First-principles data

Al₃ZnCo₄ in Im-3m by DFT-r2SCAN -> calculated band-gap energy 0.00 eV
GaGdO₂ in P2₁/m by DFT-r2SCAN -> calculated band-gap energy 0.00 eV
CaLiSeI in P6₃mc by DFT-r2SCAN -> calculated band-gap energy 3.70 eV
BiNi₂Mn in P6₃/mmc by r2SCAN+rVV10 -> calculated band-gap energy 0.00 eV
Bi6TcO12 in P-1 by DFT-r2SCAN -> calculated band-gap energy 0.54 eV
Ca2SiO4 in P4/mmm by DD-r2SCANH -> calculated band-gap energy 6.81 eV
Bi2O3 in P64 by DD-RSH-CAM with spin-orbit coupling -> calculated band-gap energy 5.19 eV; vs observed: Bi2O3 (phase not stated): band gap = 2.8 eV (300 K, direct)
dipotassium monoxide in Fd-3m by DD-RSH-CAM -> calculated band-gap energy 2.31 eV